Computed values

| Crystal | Symmetry | System | Method | Remark | Formation energy [eV per atom] | experimental value |
|---|---|---|---|---|---|---|
| Ni4AgCuSnSb | I-4m2 | - | r2SCAN meta-GGA | doubtful: it includes the strain energy of another functional's geometry | 0.0 | - |
| NiCu$_5$ | C2/m | - | GGA-PBEsol | - | 0.0 | - |
| Co2Ni2Al3In | I4mm | - | PET-OMat-S (machine-learned potential) | - | -0.4 | - |
| rock-salt SnTe | - | - | PET-OMat-S (machine-learned potential) | - | -0.3 | formation enthalpy = -60.7 kJ/mol (298 K) |
| Cs2AgInBrCl5 | I4mm | - | GGA-PBEsol | - | -1.4 | - |
| LiFeI$_4$ | C2/m | two-dimensional (2D) nanosheet, 1-layer-thick film | vdW-DF2 | doubtful: it includes the strain energy of another functional's geometry | -0.8 | - |
| FeCoNi | I4mm | - | DFT-LDA | doubtful: it includes the strain energy of another functional's geometry | 0.0 | - |
| ZrTaWMoAl$_{12}$ | Pmm2 | - | AM05 | doubtful: it includes the strain energy of another functional's geometry | -0.3 | - |